First-principles data

## amorphous phase of In-Ga-Zn-O with 5:1:6 cation stoichiometry, Zn atom (bonded to 4 O at 1.93 to 2.10 Å), pristine, quenched model 4
DFT (r2SCAN) results
remark: such values missed their lab check; a learned potential made the glass
quadrupole coupling C_Q of ⁶⁷Zn: 18.9 MHz
field-gradient asymmetry η: 0.67

## reduced-density amorphous InGaZnO4 (ρ = 5.53 g cm⁻³), Zn atom (bonded to 4 O at 1.92 to 2.10 Å), pristine, quenched model 4
DFT (r2SCAN) results
remark: such values missed their lab check; a learned potential made the glass; the sign means little, as η is near 1
quadrupole coupling C_Q of ⁶⁷Zn: 21.6 MHz
field-gradient asymmetry η: 0.90

## amorphous In-Ga-Zn oxide (In:Ga:Zn = 2:2:1), Zn atom (bonded to 5 O; 3.27 Å from the defect) at interstitial H (charge -1; as H on metal; nearest metals Ga at 1.6 Å, In at 2.5 Å, Zn at 3.3 Å, Zn at 3.3 Å and In at 3.3 Å)
HSE06 on r2SCAN geometries results
remark: such values missed their lab check; a learned potential made the glass; usually not the lowest form at this charge
quadrupole coupling C_Q of ⁶⁷Zn: -17.9 MHz

## a-GaZnO (Ga:Zn = 5:1), Zn atom (bonded to 4 O; 3.23 Å from the defect) at interstitial H (charge -1; as H on metal; nearest metals Zn at 1.7 Å, Ga at 1.7 Å, Zn at 3.1 Å, Ga at 3.2 Å and Zn at 3.2 Å)
HSE06 on r2SCAN geometries results
remark: such values missed their lab check; a learned potential made the glass; usually not the lowest form at this charge; includes a lasting rearrangement of the glass
quadrupole coupling C_Q of ⁶⁷Zn: -13.3 MHz

## amorphous In-Zn oxide (In:Zn = 1:3), Zn atom (bonded to 4 O; 2.77 Å from the defect) at interstitial H (charge -1; as H on metal; nearest metals Zn at 1.7 Å, Zn at 1.7 Å, Zn at 2.5 Å, Zn at 2.7 Å and Zn at 2.8 Å)
HSE06 on r2SCAN geometries results
remark: such values missed their lab check; a learned potential made the glass; usually not the lowest form at this charge
quadrupole coupling C_Q of ⁶⁷Zn: 31.2 MHz

## a-InZnO (In:Zn = 1:2), Zn atom (neighbours O at 1.90, 1.97 and 2.02 Å; H at 1.72 Å; nearest metal Zn at 2.75 Å; 1.72 Å from the defect) at an O vacancy holding one H (charge -1; as H on metal; the missing O was bonded to 1 In and 2 Zn; nearest metals Zn at 1.8 Å, Zn at 2.0 Å, In at 2.2 Å, In at 3.2 Å and Zn at 3.3 Å)
DFT (r2SCAN) results
remark: such values missed their lab check; a learned potential made the glass; it may ionize in a larger cell; metals trap two of the electrons, and in HSE06 such forms are almost never as stable as charge +1
quadrupole coupling C_Q of ⁶⁷Zn: 11.1 MHz
field-gradient asymmetry η: 0.39

## amorphous phase of In-Ga-Zn-O with 1:1:4 cation stoichiometry, Zn atom (bonded to 4 O; 3.76 Å from the defect) at an O vacancy holding two H (charge +2; as one H on metal and a hydroxyl; the missing O was bonded to 4 Zn; nearest metals Zn at 2.0 Å, Zn at 2.3 Å, Zn at 2.3 Å, Zn at 2.3 Å and Zn at 3.5 Å)
DFT (r2SCAN) results
remark: such values missed their lab check; a learned potential made the glass
quadrupole coupling C_Q of ⁶⁷Zn: -11.4 MHz
field-gradient asymmetry η: 0.79

## amorphous In-Zn oxide (In:Zn = 1:1), Zn atom (bonded to 4 O; 2.92 Å from the defect) at interstitial H (charge -1; as H on metal; nearest metals In at 1.8 Å, Zn at 2.3 Å, Zn at 2.7 Å, Zn at 2.9 Å and Zn at 3.0 Å)
HSE06 on r2SCAN geometries results
remark: such values missed their lab check; a learned potential made the glass; usually not the lowest form at this charge; includes a lasting rearrangement of the glass
quadrupole coupling C_Q of ⁶⁷Zn: 25.9 MHz

## a-GaZnO (Ga:Zn = 1:2), Zn atom (bonded to 4 O at 1.92 to 2.02 Å) (the lower in coupling of 2 such), pristine, quenched model 1
LAK on r2SCAN geometries results
remark: such values missed their lab check; a learned potential made the glass
quadrupole coupling C_Q of ⁶⁷Zn: -13.3 MHz

## amorphous phase of In-Ga-Zn-O with 5:1:3 cation stoichiometry, Zn atom (neighbours O at 1.93, 2.02 and 2.06 Å; H at 1.64 Å; nearest metal Zn at 2.74 Å; 1.64 Å from the defect) at an O vacancy holding one H (charge +1; as H on metal; the missing O was bonded to 2 In and 2 Zn; nearest metals Zn at 1.7 Å, In at 2.5 Å, In at 2.7 Å, Zn at 2.8 Å and Ga at 3.1 Å)
LAK on r2SCAN geometries results
remark: such values missed their lab check; a learned potential made the glass; includes a lasting rearrangement of the glass; the sign means little, as η is near 1
quadrupole coupling C_Q of ⁶⁷Zn: 24.4 MHz
field-gradient asymmetry η: 0.88

## amorphous phase of In-Ga-Zn-O with 1:3:2 cation stoichiometry, Zn atom (bonded to 5 O at 1.88 to 2.13 Å), pristine, quenched model 4
HSE06 on r2SCAN geometries results
remark: such values missed their lab check; a learned potential made the glass
quadrupole coupling C_Q of ⁶⁷Zn: -17.3 MHz

## amorphous phase of In-Ga-Zn-O with 2:1:2 cation stoichiometry, Zn atom (bonded to 4 O at 1.95 to 1.99 Å), pristine, quenched model 1
HSE06 on r2SCAN geometries results
remark: such values missed their lab check; a learned potential made the glass
quadrupole coupling C_Q of ⁶⁷Zn: -10.6 MHz

## a-GaZnO (Ga:Zn = 1:1), Zn atom (bonded to 4 O at 1.85 to 2.04 Å), pristine, quenched model 1
LAK on r2SCAN geometries results
remark: such values missed their lab check; a learned potential made the glass
quadrupole coupling C_Q of ⁶⁷Zn: -20.4 MHz

## amorphous phase of In-Ga-Zn-O with 1:1:2 cation stoichiometry, Zn atom (bonded to 5 O at 2.01 to 2.18 Å), pristine, quenched model 6
HSE06 on r2SCAN geometries results
remark: such values missed their lab check; a learned potential made the glass
quadrupole coupling C_Q of ⁶⁷Zn: -10.0 MHz

## amorphous phase of In-Ga-Zn-O with 3:1:2 cation stoichiometry, Zn atom (bonded to 4 O at 1.89 to 2.17 Å), pristine, quenched model 7
r2SCAN with semicore states results
remark: such values missed their lab check; a learned potential made the glass
quadrupole coupling C_Q of ⁶⁷Zn: -25.9 MHz

## a-GaZnO (Ga:Zn = 1:5), Zn atom (bonded to 3 O; 3.86 Å from the defect) at an O vacancy holding one H (charge -1; as H on metal; the missing O was bonded to 4 Zn; nearest metals Zn at 1.7 Å, Zn at 2.1 Å, Zn at 2.2 Å, Zn at 2.7 Å and Ga at 3.1 Å)
LAK on r2SCAN geometries results
remark: such values missed their lab check; a learned potential made the glass; it may ionize in a larger cell; metals trap two of the electrons, and in HSE06 such forms are almost never as stable as charge +1
quadrupole coupling C_Q of ⁶⁷Zn: 45.7 MHz

## amorphous In-Ga-Zn oxide (In:Ga:Zn = 2:1:1), Zn atom (bonded to 4 O; 3.63 Å from the defect) at interstitial H (charge +1; as a hydroxyl; nearest metals Ga at 2.3 Å, In at 2.4 Å, Ga at 2.5 Å, Ga at 2.8 Å and In at 3.0 Å)
LAK on r2SCAN geometries results
remark: such values missed their lab check; a learned potential made the glass
quadrupole coupling C_Q of ⁶⁷Zn: -35.3 MHz

## amorphous phase of In-Ga-Zn-O with 3:1:1 cation stoichiometry, Zn atom (bonded to 5 O; 3.16 Å from the defect) at interstitial H (charge +1; as a hydroxyl; nearest metals Ga at 2.6 Å, In at 2.6 Å, In at 2.6 Å, In at 3.0 Å and Zn at 3.2 Å)
DFT (r2SCAN) results
remark: such values missed their lab check; a learned potential made the glass; the sign means little, as η is near 1
quadrupole coupling C_Q of ⁶⁷Zn: 21.3 MHz
field-gradient asymmetry η: 0.93

## amorphous In-Ga-Zn oxide (In:Ga:Zn = 1:3:6), Zn atom (bonded to 5 O; 3.39 Å from the defect) at an O vacancy (charge +2; the missing O was bonded to 1 Ga and 3 Zn; nearest metals Zn at 1.9 Å, Zn at 2.4 Å, Ga at 2.8 Å, Zn at 3.0 Å and Zn at 3.1 Å)
LAK on r2SCAN geometries results
remark: such values missed their lab check; a learned potential made the glass
quadrupole coupling C_Q of ⁶⁷Zn: 13.6 MHz